Calculated properties

Formula  Space group  Case  Functional  Remark  Result
bare molybdenum (110) substrate  -  band of the Mo-O stretch of O bonded to C and three Mo (the higher in wavenumber of 2 such; one mode per cell) at the reacting site before the step OMe* → H2C=O* + H* (earlier: OMe is adsorbed alone), cell area 1.1 nm²  PBEsol  not checked against measurements  infrared intensity (per cell, field normal to the surface) 0.0 km/mol
adsorbate-free (111) surface of CoSi2 with Si/Co/Si as its top three atomic layers  -  surface Co atom (bonded to 7 Si, and to C of the adsorbate; 0.5 Å below the adsorbate-free surface's top heavy atom) beside intact adsorbed Co2(CO)8, adsorbate coverage of 0.91 per nm²  r²SCAN ΔSCF on r²SCAN+rVV10 geometries  its lab check passed, but had no case like this; at best metastable, as a reacted form is lower  core-level Co 2p3/2 binding-energy shift (relative to the substrate's own line) 0.31 eV; initial-state part of the Co 2p3/2 shift (relative to the substrate's own line) 0.35 eV; final-state (screening) part of the Co 2p3/2 shift (relative to the substrate's own line) -0.04 eV
4H-SiC  P63mc  Mg on Si's site next to Sc on Si's site, 4H polytype, charge +1, spin 2, on the hexagonal site of Si and the quasi-cubic site of Si, about Cs symmetry, nucleus: C with 3 Si at 1.86 to 1.88 Å and 1 Sc at 2.16 Å, with the most spin  r²SCAN on HSE06 geometries  the ground state is unsure; in a test radical the isotropic part was over 25% off the all-electron value  isotropic ¹³C hyperfine coupling a 24.5 MHz; axial ¹³C hyperfine coupling b (A∥ = a + 2b) 13.6 MHz
InGaZnO4:Sc (R3m) at a doping concentration of 7.7×10²⁰ cm⁻³ (6.25% of Ga replaced)  -  crystal with separate Ga and Zn layers, neutral dopants in a periodic supercell, undoped r2SCAN lattice parameters, without SOC  LAK on r²SCAN geometries  not checked against measurements  mean energy of the Sc d level in the conduction band (above the valence band edge) 5.53 eV; bottom of the Sc d level in the conduction band (above the valence band edge) 5.32 eV; top of the Sc d level in the conduction band (above the valence band edge) 5.74 eV; filling of the Sc d level in the conduction band 0.0 %; share on Sc of the Sc d level in the conduction band 52 %
mixed OH/H2O-terminated GaN(0001), 3:1 OH:H2O over the top Ga atoms  -  recoil ejection of N from the surface, N sitting 2.95 Å below the top atom, 4-fold coordinated to substrate Ga, kicked straight out along the normal, lateral cell area 1.05 nm², 0 K  r2SCAN  -  mean length of its N-Ga bonds to the surface (before the kick) 1.96 Å; Bader charge of the kicked N (before the kick) -1.59 e; mean Bader charge of the Ga bonded to it (before the kick) 1.66 e
sulfur at the coincidence-lattice interface of copper (111) with the (0001) face of β-phase Si3N4  -  1 solute per 0.50 nm², 9:1 surface unit cell match, twist angle 0°, Si3N4 strain -0.3% and -0.3%  r2SCAN  this method missed its lab check; an idealized interface, with no sites tried inside the Si3N4; the conductor would break within itself first; the fracture surfaces are metastable; holds only for this coverage, as the guest rebuilds the face; includes a transfer of charge that parted faces wouldn't have  Rice-Wang change in the work of separation per solute atom (negative if embrittling) (solute on the Si3N4 fracture surface) -0.54 eV; change in the work of separation per area (solute on the Si3N4 fracture surface) -0.17 J/m²
wurtzite-phase ZnO(0001) ALD starting surface with 5.6 bridging hydroxyls (OH) per nm²  -  reaction O-H* + InMe2(dmp) → O-InMe(dmp)* + CH4 (first ligand exchange; dmp = 3-dimethylaminopropyl), 1.08 nm² surface cell  ωB97M-V//r²SCAN+rVV10  not checked against measurements; the polar slab has an unscreened field  adsorption energy before reaction (negative if bound) -0.99 eV; reaction energy (from the separated reactants to the separated products) -1.61 eV; reaction energy (from the separated reactants to the separated products, at the best site found) -1.77 eV; reaction energy (from the separated reactants to the adsorbed products, before desorption) -1.90 eV; desorption energy of the gaseous product 0.28 eV
fluorinated rutile GeO2(110), with 5.6 terminal F and 5.6 bridging F per nm²  -  etch step *GeF2 + *O + HF(g) + HF(g) → *GeF2-F + *O-H + HF(g) (HF splitting its H-F bond over GeF2 and O, with a second HF as the proton's relay), at a site with one Ge that starts bonded to O at 1.84, O at 1.84, O at 1.86, O at 1.86, F at 1.92 and F at 1.92 Å, 1.07 nm² cell  r²SCAN+rVV10  sensitive to the slab's thickness  zero-point correction to the activation barrier (from the adsorbed state) -0.06 eV; zero-point correction to the transition-state energy (relative to the separated reactants) 0.09 eV; zero-point correction to the co-adsorption energy of both molecules before reaction 0.15 eV